First-principles data

HfZrO4 (HZO) [P2_1, #4], gold dopant on a hafnium site (Au_Hf), atomically ordered alloy by DFT-r2SCAN (remark: the spin is unsure) -> on-site magnetic moment of Au in the -2 charge state, integrated over the PAW sphere 0.53 μ_B